First-principles data

r2SCAN+rVV10 gives a single Co adatom on W-substituted Ru(0001) (W in 1/4 of the top layer) (remark: the added element's arrangement is assumed) a distance to the nearest Ru atom (at its lowest site) of 2.43 Å, a height above the clean surface's outermost atom (at its lowest site) of 1.85 Å, a Bader charge (at its lowest site) of 0.23 e and a magnitude of its Hirshfeld spin moment (at its lowest site) of 2.29 μB.